First-principles data

compound & case & functional & remark & equilibrium trap charge state with the Fermi level at E$_v$ of GaAs [e] & favored charge state under n-type-limit conditions, E$_F$ = E$_C$ of GaAs [e] \\
\hline
Ga vacancy near the Al$_2$O$_3$/Ga-terminated GaAs(001) interface & site 6.1 Å inside GaAs from interface 1, where the upper (001) face of GaAs, terminated by cations, meets Al$_2$O$_3$, with 4 As nearest neighbours & HSE & one site in one model; shallow levels aren't counted; the defect moves or rebonds away from this site & 1 & -3 \\
V_As near the HfO$_2$/GaAs(001) interface (Ga-terminated GaAs) & site 1.8 Å inside GaAs from interface 1, where the upper (001) face of GaAs, terminated by cations, meets HfO$_2$, with 4 Ga nearest neighbours & r²SCAN & one site in one model; shallow levels aren't counted; the defect moves or rebonds away from this site & 1 & -3 \\